[r²SCAN] Al₃BaGe (I4mm): ε_2 at 0.5 eV excluding the intraband (Drude) term = 29, ε_2 at 0.75 eV excluding the intraband (Drude) term = 30, ε_2 at 1 eV excluding the intraband (Drude) term = 28, ε_2 at 1.25 eV excluding the intraband (Drude) term = 26, ε_2 at 1.5 eV excluding the intraband (Drude) term = 24, ε_2 at 2 eV excluding the intraband (Drude) term = 27
[r2SCAN+rVV10] AlLa₅Te₄ (I4/m): ε_2 at 3 eV excluding the intraband (Drude) term = 4.1, ε_2 at 5 eV excluding the intraband (Drude) term = 7.5
[r²SCAN] In₄PtRhSr₂ (Amm2): ε_2 at 0.5 eV excluding the intraband (Drude) term = 46, ε_2 at 0.75 eV excluding the intraband (Drude) term = 36, ε_2 at 1 eV excluding the intraband (Drude) term = 23, ε_2 at 1.25 eV excluding the intraband (Drude) term = 26, ε_2 at 1.5 eV excluding the intraband (Drude) term = 18, ε_2 at 2 eV excluding the intraband (Drude) term = 11
[r²SCAN] Au₄Ca₂Ba₃ (C2/m): ε_2 at 0.5 eV excluding the intraband (Drude) term = 65, ε_2 at 0.75 eV excluding the intraband (Drude) term = 51, ε_2 at 1 eV excluding the intraband (Drude) term = 34, ε_2 at 1.25 eV excluding the intraband (Drude) term = 23, ε_2 at 1.5 eV excluding the intraband (Drude) term = 15, ε_2 at 2 eV excluding the intraband (Drude) term = 6.3
[r²SCAN] Zr6CoAs2 (P-62m): ε_2 at 0.5 eV excluding the intraband (Drude) term = 61, ε_2 at 0.75 eV excluding the intraband (Drude) term = 41, ε_2 at 1 eV excluding the intraband (Drude) term = 28, ε_2 at 1.25 eV excluding the intraband (Drude) term = 35, ε_2 at 1.5 eV excluding the intraband (Drude) term = 34, ε_2 at 2 eV excluding the intraband (Drude) term = 20
[r²SCAN] Al₄AgPd₃Y₂ (P4̄m2): ε_2 at 3 eV excluding the intraband (Drude) term = 4.9, ε_2 at 5 eV excluding the intraband (Drude) term = 7.1
[r²SCAN] Al₅Mg (P6̄m2): ε_2 at 3 eV excluding the intraband (Drude) term = 4.2, ε_2 at 5 eV excluding the intraband (Drude) term = 0.91
[r²SCAN] Heusler AlAu₂Sc: ε_2 at 0.5 eV excluding the intraband (Drude) term = 16, ε_2 at 0.75 eV excluding the intraband (Drude) term = 24, ε_2 at 1 eV excluding the intraband (Drude) term = 34, ε_2 at 1.25 eV excluding the intraband (Drude) term = 28, ε_2 at 1.5 eV excluding the intraband (Drude) term = 25, ε_2 at 2 eV excluding the intraband (Drude) term = 12
[r²SCAN] PdWNb (P4/nmm): ε_2 at 3 eV excluding the intraband (Drude) term = 25, ε_2 at 5 eV excluding the intraband (Drude) term = 15
[r²SCAN] LaB₂C₂ (P4/mbm): ε_2 at 3 eV excluding the intraband (Drude) term = 5.3, ε_2 at 5 eV excluding the intraband (Drude) term = 5.7
[r²SCAN] Ga₃ZnMg₄Ba₂ (P4̄m2): ε_2 at 0.5 eV excluding the intraband (Drude) term = 62, ε_2 at 0.75 eV excluding the intraband (Drude) term = 39, ε_2 at 1 eV excluding the intraband (Drude) term = 33, ε_2 at 1.25 eV excluding the intraband (Drude) term = 20, ε_2 at 1.5 eV excluding the intraband (Drude) term = 13, ε_2 at 2 eV excluding the intraband (Drude) term = 10
[r²SCAN] GaZn₄Ba₂ (P2₁/m): ε_2 at 3 eV excluding the intraband (Drude) term = 11, ε_2 at 5 eV excluding the intraband (Drude) term = 4.1